Calculated properties

| crystal | system | method | remark | result |
|---|---|---|---|---|
| beta-Si3N4 (10-10) (clean surface) | surface N atom (bonded to 3 Si; 2.0 Å below the adsorbate-free surface's top heavy atom; N-Si 1.76 to 1.77 Å) beside intact adsorbed O3, 0.76 nm⁻² coverage | PBEsol ΔSCF on r2SCAN+rVV10 geometries | its lab check passed, but had no case like this; a bond of the surface opens | BE(N 1s) relative to E_vac of the surface prior to adsorption (single-line experimental calibration) 403.69 eV; N 1s chemical shift referenced to the substrate's own N 1s line 0.03 eV |
| OH-terminated α-cristobalite SiO2(101) bearing 4.9 single Si–OH groups per square nanometer | N atom (in C2H9N2Si; bonded to 2 C and Si; accepting an H bond from O) of the adsorbed product of the step O-SiH(NMe2)2* + NH3 → O-SiH(NH2)(NMe2)* + HNMe2 (earlier: SiH(NMe2)3 binds at O-H and loses NMe2 as HNMe2), 0.61 nm⁻² coverage | HSE06 ΔSCF on r2SCAN+rVV10 geometries | its lab check passed, but had no case like this; the product may have lower forms | BE(N 1s) relative to E_vac of the surface prior to adsorption (single-line experimental calibration) 404.43 eV |